Calculated properties

Task: estimate the r2SCAN+rVV10 result for a 4-atom Sn cluster on Ru(0001), with a full layer of H in fcc hollows (lowest flat-lying form).
Answer: min. d(Sn–Sn), intracluster 3.08 Å, minimum distance to surface Ru atoms 2.67 Å, cluster charge by Bader (QTAIM) partitioning 1.44 e, Σm_Hirshfeld over the cluster atoms (spin only) 0.0 μB and E$_{adh}$ (vs. isolated cluster at its as-adsorbed geometry, positive if bound) 6.28 eV

Task: estimate the r2SCAN+rVV10 result for Sn_6 adsorbed on pristine β-Si$_{3}$N$_{4}$(0001) (lowest heaped or upright form) (remark: the surface is metastable, as it has a lower form).
Answer: min. d(Sn–Sn), intracluster 2.93 Å, minimum distance to surface N atoms 2.16 Å, cluster charge by Bader (QTAIM) partitioning 3.20 e, Σm_Hirshfeld over the cluster atoms (spin only) 0.1 μB and E$_{adh}$ (vs. isolated cluster at its as-adsorbed geometry, positive if bound) 15.69 eV